Computed values

Compound & Symmetry & Method & Remark & Result \\
\hline
cubic AgCl (100)/cubic RuS$_{2}$ (100) & - & r²SCAN+rVV10 with HSE06 band edges & - & valence band offset E$_{v}$(film) − E$_{v}$(substrate) -0.887 eV; conduction band offset E$_{c}$(film) − E$_{c}$(substrate) -0.277 eV \\
ordered Hf$_{0.2}$Zr$_{0.8}$Ta$_{0.4}$Nb$_{0.6}$Al$_{6}$ & I4mm, No. 107 & r²SCAN & - & theoretical density 5.02 g/cm³; energy above the convex hull of competing phases 26 meV atom⁻¹; cohesive energy 4.75 eV atom⁻¹; electronic DOS g(E$_{F}$) 0.24 per eV per atom \\
O$_{8}$PtSn$_{3}$ & P2/m, No. 10 & HSE & - & calculated band gap E$_{g}$ 2.49 eV \\
rhombohedral Sb (0001) on top of trigonal MgBr$_{2}$ (0001) & - & r²SCAN+rVV10 with HSE06 band edges & this method failed a lab check: a barrier's change between two metals on one substrate & n-type barrier height 1.71 eV; p-type barrier height 3.75 eV \\